Computed values

Formula  Symmetry  System  Theory  Net moment [μB/atom]
Fe2Rh3Cu (10-10) surface  P-3m1  thickness t = 10.8 Å  r²SCAN  1.61